Calculated properties

We ran DFT-PBE on a (11-20)-oriented surface of ZnHgCd3Te5 [R3m, rhombohedral] (6.9 Å thick) and found that its VBM depth below vacuum is 5.22 eV. We ran DFT-PBEsol on a (111)-cut slab of NiAs2 (~10 Å thick, outermost As replaced by Sb) and found that its vacuum work function is 4.49 eV. We ran DFT-PBEsol on a (110)-oriented surface of bcc In (10.5 Å thick) (remark: doubtful) and found that its density of states N(E) averaged over approximately EF ± 0.2 eV is 0.464 states/eV per atom. When In4GaP5 [R3m] is calculated with DFT-r2SCAN, the lattice parameter along the a axis is 4.113 angstrom, the cell parameter along the c axis is 50.49 angstrom, the ρ_calc is 4.605 g/cm3, the mean nearest-neighbor separation is 2.495 angstrom and the minimum interatomic distance is 2.360 angstrom. We ran DFT-r2SCAN on RuMo3Si8 [Cmmm] and found that its density of states N(E) averaged over approximately EF ± 0.4 eV is 0.294 states/eV per atom. When AlInO3 [R3m, rhombohedral] is calculated with MACE-MPA-0 (machine-learned potential), the B0 is 178 GPa. When Li2BiAsO6 [R3] is calculated with DFT-PBEsol, the lattice parameter along the a axis is 5.188 angstrom and the cell parameter along the c axis is 14.15 angstrom. When WMoSeS3 [P3m1] is calculated with DFT-PBEsol (remark: doubtful: it includes the strain energy of another functional's geometry), the E_form is -0.88 eV atom⁻¹. We ran DFT-PBEsol on ordered In0.5Al0.5As [P1, triclinic] and found that its calculated largest Eg near the Fermi energy is 0.562 eV and its calculated HOMO-LUMO gap is 0.562 eV. We ran DFT-r2SCAN on Co2InLi3O6 [C2/m, monoclinic] and found that its E_form is -1.76 eV atom⁻¹. When a neutral nitrogen vacancy defect (site 2 of 6) in Al2InN3 [P3m1, trigonal] (36-site supercell) is calculated with DFT-r2SCAN, the average outward breathing displacement of the defect's nearest neighbours is 0.076 angstrom and the maximum change in position of a host atom is 0.118 angstrom. We ran MS2 on a nickel-for-palladium substitution in δ-Al3Pd2 (substituted fraction x = 1/12) and found that its density of states N(E) averaged over approximately EF ± 0.4 eV is 0.251 states/eV per atom.